DFT-PBEsol run on NiIn5 (space group I4/mcm) finished: density of states within about 0.4 eV of the Fermi level = 0.364 states/eV per atom, energy relative to the Pmma structure = 17.17 meV/atom
DFT-r2SCAN run on AgIn2AsS4 (space group Pmn21) finished: density of states within about 0.4 eV of the Fermi level = 0.214 states/eV per atom
DFT-r2SCAN run on Ag8In3Sn (space group R3m), uniaxially strained by +3% along [0001], zero transverse strain finished: density of states within about 0.4 eV of the Fermi level = 0.342 states/eV per atom, energy relative to the unstrained cell = 5.641 meV/atom, uniaxial stress, positive in tension = 2.988 GPa
DFT-HSE06 run on V3Si (space group I-42m) finished: density of states within about 0.4 eV of the Fermi level = 0.529 states/eV per atom
HSE06+D3(BJ) run on NbSeS (space group P-3m1), P-3m1 chemical order, 25% hetero-pairs finished: density of states within about 0.4 eV of the Fermi level = 0.442 states/eV per atom
DFT-PBEsol run on Ti3TaMn4 (space group Pmmm) finished: density of states within about 0.4 eV of the Fermi level = 1.054 states/eV per atom
TASK run on Ba3Ag3Cd2InGe6 (space group F222), +3.38% shear strain between [010] and [100] finished: density of states within about 0.4 eV of the Fermi level = 0.221 states/eV per atom
DFT (LDA) run on Pt2S2SeTe (space group P21/m) finished: density of states within about 0.4 eV of the Fermi level = 0.289 states/eV per atom
rev-vdW-DF2 run on ZrSnTe10 (space group Amm2) finished: density of states within about 0.4 eV of the Fermi level = 0.434 states/eV per atom
DFT-PBEsol run on TiAu4Zn3 (space group P4/mmm) finished: density of states within about 0.4 eV of the Fermi level = 0.483 states/eV per atom
DFT-r2SCAN run on NbFeNi (space group Pma2) finished: density of states within about 0.4 eV of the Fermi level = 1.120 states/eV per atom, spin polarisation near the Fermi level = 4.79 %, largest spin moment on one atom = 2.697 μB
HISS run on Mo4TiSTe9 (space group Cm) finished: density of states within about 0.4 eV of the Fermi level = 0.177 states/eV per atom
DFT-PBEsol run on Mo3Al2C (space group P4132), ε_[111] = +0.8%, uniaxial finished: density of states within about 0.4 eV of the Fermi level = 0.666 states/eV per atom, energy relative to the unstrained cell = 0.733 meV/atom, uniaxial stress, positive in tension = 2.470 GPa
SCAN run on Ta2CrGe3C6 (space group P3m1), keeping the Ta2TiGe3C6 lattice finished: density of states within about 0.4 eV of the Fermi level = 0.252 states/eV per atom, spin polarisation near the Fermi level = 1.51 %, largest spin moment on one atom = 2.480 μB
GAM run on Ir2ZnAl (space group P42/mmc) (remark: doubtful) finished: density of states within about 0.4 eV of the Fermi level = 0.308 states/eV per atom
DFT-r2SCAN run on VZnCd2 (space group P4/mmm) finished: density of states within about 0.4 eV of the Fermi level = 0.683 states/eV per atom
vdW-DF2 run on In8Bi2AsP3 (space group Pm) finished: density of states within about 0.4 eV of the Fermi level = 0.451 states/eV per atom
DFT-PBEsol run on Ni5Cu3In4 (space group P3m1), keeping the Ni5Ag3In4 lattice finished: density of states within about 0.4 eV of the Fermi level = 0.647 states/eV per atom
r2SCAN+rVV10 run on NiWSe4 (space group P2/c) finished: density of states within about 0.4 eV of the Fermi level = 0.615 states/eV per atom
DFT-r2SCAN run on V4CdO10 (space group Amm2), +1.5% uniaxial strain along [001] finished: density of states within about 0.4 eV of the Fermi level = 0.207 states/eV per atom, spin polarisation near the Fermi level = 87.79 %, largest spin moment on one atom = 0.700 μB, energy relative to the unstrained cell = 0.520 meV/atom, uniaxial stress, positive in tension = 0.806 GPa
SOGGA11 run on Nb11Mo (space group Immm) (remark: doubtful: it relaxed to a cell whose proportions differ from the given one's by over 8%) finished: density of states within about 0.4 eV of the Fermi level = 1.207 states/eV per atom
TM run on Nb2Co2GeSi (space group Pmc21), at 16 gigapascals finished: density of states within about 0.4 eV of the Fermi level = 0.495 states/eV per atom
optB86b-vdW run on Mo2CrRuN4 (space group P3m1), P3m1 order with 4% unlike pairs finished: density of states within about 0.4 eV of the Fermi level = 0.620 states/eV per atom
DFT-HSE06 run on θ-Al2Cu finished: density of states within about 0.4 eV of the Fermi level = 0.275 states/eV per atom